{"compound": "bare (111) face of copper", "system": "reaction [C7H8N]* + Ru(EtCp)2 → EtCp* + [C7H8N]Ru(EtCp) (Ru(EtCp)2 = bis(ethylcyclopentadienyl)ruthenium) at a full inhibitor layer of p-toluidine (bound by toluidine → C7H8N* + ½ H2; 4.0 per nm²), 1.48 nm² cell", "method": "rev-vdW-DF2//r2SCAN+rVV10", "remark": "not checked against measurements; a surface atom is drawn up, over an unknown barrier", "reaction energy (from the separated reactants to the separated products) [eV]": 3.95}
{"compound": "amorphous HfO2 with 6.7 F per nm²", "system": "reaction MoCl5 → MoCl4* + Cl* at a full inhibitor layer of butanethiol (bound by BuSH + F* → C4H9S* + HF; 4.2 per nm²), 1.19 nm² cell", "method": "r2SCAN+rVV10", "remark": "not checked against measurements; one patch of a glass that a learned potential made; the slab has a lower form", "reaction energy (from the separated reactants to the adsorbed products) [eV]": -1.59}